Computed values

[r2SCAN meta-GGA] Ag8Te3Se (P1): stiffness coefficient c24 = 3.1 GPa, stiffness coefficient c25 = 5.0 GPa, stiffness coefficient c26 = -2.8 GPa, stiffness coefficient c34 = 1.4 GPa, stiffness coefficient c35 = 4.5 GPa, stiffness coefficient c36 = -1.5 GPa
[r2SCAN meta-GGA] CaCr2Al9 (P6/mmm): mean atomic volume = 17 Å³/atom
[r2SCAN meta-GGA] Mn17S18 (R-3m): saturation magnetic polarisation Js = 0.068 T, DOS spin polarization at EF = 48 %
[r²SCAN+U+rVV10] CsMnBr3 (P63/mmc): rate of change of the band gap with pressure = -80.3 meV/GPa, theoretical ∂Eg/∂(ln V) = 1.49 eV, theoretical volume deformation potential of the minimum direct band gap = 1.42 eV, logarithmic volume derivative of the magnetic moment = 0.05, bulk modulus = 18.6 GPa
[r2SCAN meta-GGA] Mg2PtCu (Pmmm): plasma energy ħω_p = 6.99 eV, Fermi velocity vF (rms) = 10.0 ×10⁵ m/s, λ × ρ0 = 10.5 ×10⁻¹⁶ Ω m², minimum plasma frequency = 6.15 eV, plasma frequency along the direction where it is highest = 7.51 eV, ρλ along the most favorable axis = 9.55 ×10⁻¹⁶ Ω m²
[HSE06 hybrid DFT] Na4ZnPd3O8 (C2/m): theoretical Eg^SOC = 1.61 eV
[r2SCAN meta-GGA] CaMnAl4 (Pmma): saturation magnetic polarisation Js = 0.26 T, DOS spin polarization at EF = -60 %
[HSE06 hybrid DFT] Mn3OF8 (P-1): maximum magnitude of the atomic-sphere moment μ(Mn) = 3.33 Bohr magnetons
[r2SCAN meta-GGA] Zr2Mn3Ir (R-3m), iridium-193 Mössbauer spectra: Ir Mössbauer isomer shift with respect to iridium metal = 1.55 mm/s
[r2SCAN meta-GGA] CaNi2GeP (I4mm): absorption cross section per unit volume of a small sphere in water from 400 to 700 nm = 18 μm²/μm³, absorption cross section per unit volume of a small sphere in water from 700 to 1350 nm = 9.9 μm²/μm³
[r²SCAN+rVV10] KTlPuCl6 (P-31c): theoretical Eg^SOC = 1.02 eV
[r2SCAN meta-GGA] BaPd2SnAs (P4/nmm): mean atomic volume = 22 Å³/atom